Crystal & Space group & Functional & Formation energy [eV per atom] \\
\hline
Al5Ni4Ta & P4/mmm & PET-OMat-S (machine-learned potential) & -0.58 \\
PbZrSr2O6 & Pmna & TM & -2.64 \\